We ran PBEsol on ordered CdS$_{0.625}$Te$_{0.375}$ (space group P3m1, trigonal) and found that its ΔH$_{f}$ is -0.50 eV/atom.

When Zr3P4 (space group I-43d) is calculated with HSE06, the ΔH$_{f}$ is -1.26 eV/atom.

When Cr$_{4}$Mg (space group I4/m, tetragonal) is calculated with r2SCAN+rVV10 (remark: doubtful: it includes the strain energy of another functional's geometry), the ΔH$_{f}$ is 0.56 eV/atom.

When Ti$_{4}$Ag (space group I4/mmm, tetragonal) is calculated with r2SCAN, the ΔH$_{f}$ is 0.01 eV/atom.

We ran PBEsol on ordered Mg$_{0.5}$Cd$_{0.5}$Se (space group Pmc2$_{1}$, orthorhombic) and found that its ΔH$_{f}$ is -0.89 eV/atom.

We ran PET-OMat-S (machine-learned potential) on K2Na2ZrS3Se (space group Cm) and found that its ΔH$_{f}$ is -1.33 eV/atom.

When magnesium hexafluorogermanate (MgGeF$_{6}$) (space group Fm-3m, cubic) is calculated with LDA (remark: doubtful: it includes the strain energy of another functional's geometry), the ΔH$_{f}$ is -3.10 eV/atom.

When lead dioxide (PbO$_{2}$) (space group C2/m, monoclinic) is calculated with SevenNet-l3i5 (machine-learned potential), the ΔH$_{f}$ is -0.79 eV/atom. In experiments on PbO2 (tetragonal, P42/mnm), the formation enthalpy is -0.957 eV/atom.

We ran r2SCAN on ScNi$_{2}$Si$_{2}$ (space group I4/mmm, tetragonal) and found that its ΔH$_{f}$ is -0.81 eV/atom.

When NbW3MoC5 (space group P3m1) is calculated with HSE06 (remark: doubtful: it includes the strain energy of another functional's geometry), the ΔH$_{f}$ is -0.20 eV/atom.

We ran rev-vdW-DF2 on Pb$_{3}$CdSn$_{2}$Te$_{6}$ (space group Amm2, orthorhombic) (remark: doubtful: it includes the strain energy of another functional's geometry) and found that its ΔH$_{f}$ is -0.33 eV/atom.

When Nb$_{3}$W$_{5}$ (space group Im-3m, cubic) is calculated with PET-OMAD-S (machine-learned potential), the ΔH$_{f}$ is -0.03 eV/atom.

We ran r2SCAN on ScIr$_{2}$RhB$_{2}$ (space group Cmmm, orthorhombic) and found that its ΔH$_{f}$ is -0.70 eV/atom.

When V$_{4}$CP$_{2}$N (space group P-3m1, trigonal) is calculated with LDA+SOC (remark: doubtful: it includes the strain energy of another functional's geometry), the ΔH$_{f}$ is -0.97 eV/atom.

When PtCuAl2 (space group Cmme) is calculated with MS1 (remark: doubtful: it includes the strain energy of another functional's geometry), the ΔH$_{f}$ is -0.71 eV/atom.

We ran LDA on ZrCdNAs (space group R-3m, rhombohedral) (remark: doubtful: it includes the strain energy of another functional's geometry) and found that its ΔH$_{f}$ is -0.86 eV/atom.